{"compound": "NaCl-type CaSe", "system": "(001) plane strained biaxially by +1.2%", "method": "LDA", "strain energy Es [meV/atom]": 3.057, "avg. in-plane stress (+ = tension) [GPa]": 1.605}
{"compound": "AlSb", "space_group": "F-43m", "system": "+1.5% uniaxial strain along [001]", "method": "SCAN", "strain energy Es [meV/atom]": 1.222, "tension-positive uniaxial stress [GPa]": 0.941}
{"compound": "Ti₂CS", "space_group": "P6₃/mmc", "system": "(0001) plane strained biaxially by +2%", "method": "PET-OMat-S (machine-learned potential)", "strain energy Es [meV/atom]": 10.55, "avg. in-plane stress (+ = tension) [GPa]": 6.502}
{"compound": "fluorite-type PtAl₂", "system": "under biaxial strain of +4.5% in the (110) plane, other dimensions fixed", "method": "PET-OMAD-S (machine-learned potential)", "strain energy Es [meV/atom]": 54.12, "avg. in-plane stress (+ = tension) [GPa]": 10.02}
{"compound": "Ir", "system": "uniaxial strain ε = +3.6% along [001]", "method": "GFN1-xTB (tight binding)", "strain energy Es [meV/atom]": 16.91, "tension-positive uniaxial stress [GPa]": 8.891}
{"compound": "B₂NP", "space_group": "I4̄2d", "system": "(110) plane strained biaxially by +0.5%", "method": "GFN1-xTB (tight binding)", "strain energy Es [meV/atom]": 0.800, "avg. in-plane stress (+ = tension) [GPa]": 2.924}
{"compound": "α-GeTe", "space_group": "R3m", "system": "(0001) plane strained biaxially by -1.2%", "method": "PBE", "strain energy Es [meV/atom]": 2.471, "avg. in-plane stress (+ = tension) [GPa]": -1.097}
{"compound": "antiperovskite Ni₃CdN", "system": "(001) plane strained biaxially by +3%", "method": "SevenNet-l3i5 (machine-learned potential)", "strain energy Es [meV/atom]": 13.73, "avg. in-plane stress (+ = tension) [GPa]": 6.705}